Computed values

## a-Y2O3, one He atom, at one cell's bottleneck, in a ring of 3 Y and 3 O atoms, centred 1.93 Å from the nearest atom of the undisturbed glass, closest contact He to O 2.12 Å
r2SCAN on r2SCAN+rVV10 geometries results
remark: not checked against measurements; a learned potential made the glass
barrier to permeation (highest point of the easiest path through the glass, relative to the free gas): 1.46 eV
barrier to diffusion (highest point of the easiest path through the glass, relative to the lowest site): 1.13 eV

## dimerized Si(100)-(2×1) with one NH2 at the same end of every dimer in the row and one H at the opposite end, etch step (*Si)2(*SiH)Si(NH2) + HCl(g) → (*Si)2(*SiH)SiCl + NH3(g) (HCl replacing NH2), 1.18 nm² cell
RPBE//r2SCAN+rVV10 results
remark: not checked against measurements
reaction energy (from the separated reactants to the separated products): -0.69 eV
reaction energy (from the separated reactants to the adsorbed products, before desorption): -0.41 eV
desorption energy of the gaseous product: -0.28 eV

## zinc-blende CdS in F-43m, interstitial Ni
DD-RSH-CAM results
remark: a lower state may be missing; a further charge may be stable; this method missed its lab check
highest stable charge: 2 e
lowest stable charge: 0.00 e

## a rearranged form of α-cristobalite SiO2(101) with NH2, after replacing 4.9 NH2 per nm² by F, 1.63 nm² cell
HSE06//r2SCAN+rVV10 results
remark: a rebuilt layer, which a real surface needn't reach; the surface is metastable, as it has a lower form
shift of the vacuum level from the unmodified surface (against the potential deep in the slab): 2.13 eV

## amorphous Ga2O3, O atom (bonded to 3 Ga at 1.82 to 2.01 Å), defect-free, quenched sample 7
r²SCAN results
remark: such values missed their lab check; a learned potential made the glass
quadrupole coupling C_Q of ¹⁷O: 6.25 MHz
field-gradient asymmetry η: 0.46

## tetragonal Al2SbAs in P-4m2, interstitial Co (Co(i)), an ordered alloy, with the pure elements as reservoirs
rev-vdW-DF2 with HSE06 band edges results
remark: a lower state may be missing; not checked against measurements
formation energy with Fermi level in mid gap: 1.59 eV
most stable charge with Fermi level in mid gap: 1 e

## rutile MgF2 in P42/mnm, interstitial Fe
HSE results
remark: a lower state may be missing; this method missed its lab check
highest stable charge: 3 e

## V_O near the orthorhombic HfO2(100)/amorphous Al2O3 interface, 1.3 Å into the amorphous Al2O3 from interface 1, at a site bonded to 3 Al
HSE results
remark: one site in one model; a metastable level; includes a wider rearrangement of the stack; not converged with the cell's size; a lower structure may be missing; this method missed its lab check; includes rebonding
vertical level above valence band of orthorhombic HfO2 (charge +1 to +2): 1.58 eV
relaxation energy after the vertical transition (charge +1 to +2): 2.97 eV
mass-weighted displacement ΔQ between the charge states (+2/+1): 17.7 amu^½ Å

## reaction Ru(CH2CHCH2)2(cod)* → Ru(cyclo[CCH2CH2CHCHCH2CH2CH])(CH2CHCH2)2* + H* on Ru(0001) precovered with 7.5 O per nm², 1.59 nm² cell, cod: 1,5-cyclooctadiene
harmonic transition-state theory on optB88-vdW//rev-vdW-DF2 results
remark: the same calculation in rev-vdW-DF2 missed its lab check on clean surfaces' barriers; the barrier may be too high, as the path starts above the reactants' lowest state; any barrier to entering the layer is left out; may be too fast, as any rise to the separated fragments isn't counted
log10 of the reaction probability per collision from the gas (300 °C, if the layer doesn't block it): -1.8

## amorphous InGaO_x (In/Ga = 1/5), Ga atom (bonded to 4 O at 1.82 to 1.87 Å) (the lower in coupling of 2 such), defect-free, quenched sample 3
HSE06 on r2SCAN geometries results
remark: such values missed their lab check; a learned potential made the glass; the sign means little, as η is near 1
quadrupole coupling C_Q of ⁷¹Ga: -16.0 MHz

## 4H-silicon carbide, N replacing C adjacent to Ti replacing Si (NC–TiSi), 4H polytype, charge 0, spin 1/2, on the hexagonal site of C and the quasi-cubic site of Si, about Cs symmetry, nucleus: Si with 4 C at 1.83 to 1.90 Å, 3.11 Å from the atom with the most spin, mean of 2 alike
r2SCAN on HSE06 geometries results
remark: rough, as it's sensitive to the k-mesh; the isotropic part lacks core polarization
isotropic ²⁹Si hyperfine coupling a: -34.2 MHz
axial ²⁹Si hyperfine coupling b (A∥ = a + 2b): -1.46 MHz

## amorphous In-Zn oxide (In:Zn = 1:3), O atom (bonded to 2 In and 1 Zn; 3.86 Å from the defect) at an O vacancy (charge +2; the missing O was bonded to 1 In and 3 Zn; nearest metals Zn at 2.3 Å, Zn at 2.3 Å, Zn at 2.5 Å, In at 2.5 Å and Zn at 3.1 Å)
HSE06 on r2SCAN geometries results
remark: such values missed their lab check; a learned potential made the glass; includes a lasting rearrangement of the glass
quadrupole coupling C_Q of ¹⁷O: 5.78 MHz

## Si3H8(ads) → SiH3SiHSiH3(ads) + H(ads) on NbSi2(10-12) (Si termination, Cl precoverage 9.1 nm⁻²), 1.53 nm² cell
optB88-vdW//rev-vdW-DF2 results
remark: the same calculation in rev-vdW-DF2 missed its lab check on clean surfaces' barriers; the layer has a lower arrangement that the search missed; the barrier may be too high, as the path starts above the reactants' lowest state; the surface itself rearranges; the layer rearranges into a higher form than its reference, and a lower one may exist; the search may have missed a lower arrangement of the layer; may include a further rebuilding of the surface; it binds differently on the clean surface
energy of the transition state less that on the clean surface, both relative to the gas: 2.62 eV

## a-InGaZnO (In:Ga:Zn = 1:4:1), O atom (bonded to 2 Ga and 1 Zn; 2.70 Å from the defect) at an O vacancy holding one H (charge -1; as H on metal; the missing O was bonded to 2 Ga and 1 Zn; nearest metals Ga at 1.5 Å, Ga at 1.5 Å, Zn at 2.1 Å, Zn at 3.5 Å and Zn at 3.6 Å)
LAK on r2SCAN geometries results
remark: such values missed their lab check; a learned potential made the glass; metals trap two of the electrons, and in HSE06 such forms are almost never as stable as charge +1
quadrupole coupling C_Q of ¹⁷O: 5.59 MHz

## SiH2I2* dissociation to SiH2I* + I* on the (111) face of Si-terminated CoSi2 carrying 0.7 diisopropyl-diazabutadiene per nm², 1.49 nm² cell, iPr-dad: 1,4-diisopropyl-1,4-diazabutadiene
rev-vdW-DF2 results
remark: this method missed its lab check on clean surfaces' barriers; DFT didn't follow the whole path; the clean surface's cell may differ in width
energy of the transition state less that on the clean surface, both relative to the gas: 0.13 eV

## trigonal tantalum hemicarbide in P-3m1, Rh replacing Ta (RhTa), rich limits set by the pure elements or spontaneous vacancies, ignoring other compounds
optB86b-vdW on r2SCAN geometries results
remark: not checked against measurements
solution energy (Ta-rich, Rh from bulk Rh): 1.80 eV
solution energy (C-rich, Rh from bulk Rh): 0.81 eV

## gas-phase addition reaction of MoO2Cl2 with N2H4 giving MoO(NH2NH)(OH)Cl2
ωB97X-D3(BJ) results
H-N distance (broken bond, in the product): 3.75 Å

## amorphous Al2O3 between W(110) electrodes with 6.2 more O per nm², added F atom (bonded to 1 Al at 1.81 Å and 1 W at 2.06 Å with an angle of 126°; 1.8 Å into the amorphous Al2O3 from the electrode's outer plane) at F on O's site (1.8 Å into the amorphous Al2O3 from the electrode's outer plane) in a stack
r2SCAN ΔSCF results
remark: atoms' shifts narrowly missed their lab check; one small model of the interface; the stack has a lower, rebuilt form; includes a wider rearrangement of the stack; atoms move off their sites; the oxide's binding energies are probably too high
core-level F 1s binding energy (from the Fermi level, calibrated to one measured line): 685.63 eV

## the gas-phase oxidative addition Mo(CH2CHCHCH2)2 + HI → MoH(CH2CHCHCH2)2I
collision theory for hard spheres 5 Å across results
remark: not checked against measurements; no saddle was found, and the real rate may be far lower; needs a change of spin, so may be far slower; another path, which needs no crossing of spins, may set the rate; may be far slower at low pressure
log10 of an upper bound on the rate constant in cm³ molecule⁻¹ s⁻¹ (100 °C, singlet path, high-pressure limit): -9.6
log10 of an upper bound on the rate constant in cm³ molecule⁻¹ s⁻¹ (200 °C, singlet path, high-pressure limit): -9.6
log10 of an upper bound on the rate constant in cm³ molecule⁻¹ s⁻¹ (300 °C, singlet path, high-pressure limit): -9.5
log10 of an upper bound on the rate constant in cm³ molecule⁻¹ s⁻¹ (400 °C, singlet path, high-pressure limit): -9.5

## lone C atom on free-standing graphene with a 90°-rotated C-C bond (Stone-Wales defect)
r2SCAN+rVV10 results
remark: barely checked against measurements
binding energy (at its deepest site, against the free atom, positive if bound): 6.29 eV

## La atom inserted into amorphous HfO2, charge +3, Fermi level at mid-gap, mean over cells' lowest sites
r2SCAN+rVV10 on r2SCAN geometries results
remark: not checked against measurements; a learned potential made the glass
solution energy (against bulk La): -4.76 eV
solution energy (against a free La atom): -8.97 eV

## amorphous GaZnO_x (Ga/Zn = 1/2), Zn atom (bonded to 4 O; 3.72 Å from the defect) at interstitial H (charge -1; as H on metal; nearest metals Zn at 1.6 Å, Zn at 1.6 Å, Ga at 3.0 Å, Zn at 3.5 Å and Zn at 3.6 Å)
r²SCAN results
remark: not checked against measurements; a learned potential made the glass; usually not the lowest form at this charge; includes a lasting rearrangement of the glass; without the cell's charged background, about 0.2 eV higher per unit of positive charge; with the core hole its sign may differ
initial-state Zn 1s binding-energy shift (relative to its element's mean in the defect-free film): -0.16 eV
initial-state Zn 1s binding-energy shift (relative to the same atom without the defect): 0.26 eV

## cuprite (copper(I) oxide), Ti replacing Cu (TiCu)
r²SCAN results
Bader charge of the Ti atom (defect charge 0): 1.64 e

## monoclinic HfO2 in P21/c, S on O's site next to Si on Hf's site, charge 0, on the O site with 4 Hf at 2.14 to 2.25 Å, atom: Hf with 6 O at 2.02 to 2.24 Å and 1 S at 2.50 Å, 2.5 Å from the defect
r2SCAN ΔSCF results
remark: such values missed their lab check, which had only other elements; the frozen core may make Hf's shifts 10 to 20% too large
core-level Hf 4f binding-energy shift (relative to the perfect crystal): -0.41 eV
initial-state part of the Hf 4f shift (relative to the perfect crystal): -0.30 eV
final-state (screening) part of the Hf 4f shift (relative to the perfect crystal): -0.11 eV

## a-InGaZnO (In:Ga:Zn = 2:3:1), O atom (of a hydroxyl; neighbours Zn at 2.05 Å (which has 4 O), In at 2.16 Å (4 O); H at 0.968 Å; 0.97 Å from the defect) at interstitial H (charge -1; as a hydroxyl; nearest metals Zn at 2.4 Å, Zn at 2.5 Å, In at 2.6 Å, Ga at 2.9 Å and Ga at 3.3 Å)
r²SCAN results
remark: such values missed their lab check; a learned potential made the glass; metals trap two of the electrons, and in HSE06 such forms are almost never as stable as charge +1; includes a lasting rearrangement of the glass
quadrupole coupling C_Q of ¹⁷O: -6.10 MHz
field-gradient asymmetry η: 0.38

## aqueous-phase scission of the silicon–oxygen bond in SiF3-OSi(OH)3 (a molecular model for SiO2) by the HF2⁻ ion, 4 further explicit waters, etchant at 1 mol/L, associative path
ωB97M-V/SMD//B3LYP-D4 results
remark: this method missed its lab check
electronic energy of the reactant complex relative to the separated reactants: -52.5 kJ/mol
electronic energy of the first transition state relative to the separated reactants (Si-F forms and H transfer): -58.8 kJ/mol
electronic energy of the first intermediate relative to the separated reactants (adduct): -112.9 kJ/mol
electronic energy of the second transition state relative to the separated reactants (Si-F forms and H transfer): -94.6 kJ/mol
electronic energy of the second intermediate relative to the separated reactants (adduct): -123.1 kJ/mol
electronic energy of the third transition state relative to the separated reactants (H transfer): -125.6 kJ/mol

## Ge(111) with one H on each top Ge atom, etch step (*Ge)GeCl3 + Cl(g) → *Ge• + GeCl4(g) (Cl• breaking the last Ge-Ge back bond; once the site has reacted with 2 HCl), 1.25 nm² cell
rev-vdW-DF2//r2SCAN+rVV10 results
remark: not checked against measurements; its electronic state is in doubt
desorption energy of the gaseous product: 0.35 eV

## amorphous GaZnO_x (Ga/Zn = 5/1), Ga atom (bonded to 4 O; 3.95 Å from the defect) at an O vacancy (charge 0; the missing O was bonded to 1 Ga and 2 Zn; nearest metals Ga at 1.5 Å, Zn at 1.6 Å, Zn at 2.5 Å, Ga at 3.2 Å and Ga at 3.5 Å)
r²SCAN results
remark: such values missed their lab check; a learned potential made the glass; the sign means little, as η is near 1
quadrupole coupling C_Q of ⁷¹Ga: 12.8 MHz
field-gradient asymmetry η: 0.98

## a-InGaZnO4 (6.9 OH/nm²), band of the O-H stretch of OH bonded to Ga (one mode per cell) at the reacting site after the step O-H* + O-AlMe2* → (O)2AlMe* + CH4 (earlier: AlMe3 monomer binds at O-H and loses Me as CH4), 1.2 nm² cell
r2SCAN+rVV10 results
remark: not checked against measurements; one small patch, and a learned potential made the glass; noisy force constants; the product may have lower forms
infrared intensity (per cell, field normal to the surface): 8.6 km/mol

## Mo atom inserted into amorphous Al3O3N, charge 0, mean over cells' lowest sites
r²SCAN results
remark: a learned potential made the glass
Bader charge of Mo: 0.15 e
net spin moment: 3 μB

## a-InGaZnO (In:Ga:Zn = 2:1:2), O atom (bonded to 2 In, 1 Ga and 1 Zn; 2.76 Å from the defect) at an O vacancy holding two H (charge +2; as one H on metal and a hydroxyl; the missing O was bonded to 1 In, 1 Ga and 1 Zn; nearest metals Ga at 1.7 Å, In at 2.3 Å, Zn at 2.4 Å, In at 3.3 Å and Zn at 3.4 Å)
r²SCAN results
remark: such values missed their lab check; a learned potential made the glass
quadrupole coupling C_Q of ¹⁷O: 4.43 MHz
field-gradient asymmetry η: 0.36

## (Y, Nb) co-doped BaZrO3 perovskite (1 Y and 1 Nb on Zr sites per 8 f.u.), lowest arrangement found, stress-free, space group P4/m, pseudocubic axes a ≤ b ≤ c
LDA results
remark: the same calculation in PBEsol on the r2SCAN+rVV10 structure missed its lab check
optical permittivity along a: 4.93
optical permittivity along b: 4.93
optical permittivity along c: 5.00